At the DFT (r2SCAN) level, orthorhombic NiRh14Ir (Amm2, No. 38) shows a Ni-site μ_spin magnitude (incl. SOC) of 1.01 Bohr magnetons and an Ir-site μ_spin magnitude (incl. SOC) of 0.23 Bohr magnetons.

At the DFT (r2SCAN) level, orthorhombic ErNiGe (Pnma, No. 62) shows an electric field gradient (EFG) Vzz at nickel nuclei of 3.09 ×10²¹ V/m², an asymmetry parameter η of the Ni EFG tensor of 0.76, a magnitude of CQ(Ni) of 12.1 MHz, a frequency of the uppermost Ni NQR line of 6.61 MHz, an electric field gradient (EFG) Vzz at germanium nuclei of 6.63 ×10²¹ V/m² and an asymmetry parameter η of the Ge EFG tensor of 0.27.